| compound | symmetry | method | volume [Å^3/atom] |
|---|---|---|---|
| Li2AgAs | P63/mmc, #194 | r2SCAN meta-GGA | 17.0 |
| MnCo3 | I4/mmm, #139 | r2SCAN meta-GGA | 11.5 |
| SrCuAlSe3 | P21/m, #11 | r2SCAN meta-GGA | 22.3 |
| Y3Rh7Cu2 | R-3m, #166 | r2SCAN meta-GGA | 16.7 |